compound & symmetry & system & method & remark & E$_f$ [eV] \\
\hline
M'-type YTaO$_4$ & - & neutral vacant Ta site, 24-atom supercell, referenced to the pure elements & DFT (PBE) & - & 17.03 \\
CdZn$_3$O$_4$ & Cm & neutral vacant O site (site 5 of 8), 32-atom supercell, referenced to the pure elements & MACE-MPA-0 (machine-learned potential) & - & 4.21 \\
LaCu$_2$Ge$_2$ & I4/mmm & neutral La-on-Cu antisite defect, 25-atom supercell, referenced to the pure elements & PET-OMAD-S (machine-learned potential) & - & 1.57 \\
Zn2SnGeO6 & R3 & neutral Ge-on-Zn antisite (site 1 of 2), 40-atom cell, from the pure elements & PBE+rVV10L & doubtful: it includes the strain energy of another functional's geometry & 1.80 \\